First-principles data

With r2SCAN+rVV10, we obtain for a Cl atom (in Cl3Si; bonded to Si, and to Al of the surface; one of 2 alike) of the adsorbed product of the step SiCl3* → SiCl2* + Cl* (earlier: Si2Cl6 dissociates at its bond to SiCl3; SiCl3 = trichlorosilyl) on bare (0001) surface of α-Al2O3 (coverage 0.73 per nm²) (remark: the product may have lower forms) a bond length Cl-Si of 2.40 Å, a bond length Cl-Al (to the surface) of 2.28 Å and a height above the adsorbate-free surface's top heavy atom of 2.6 Å.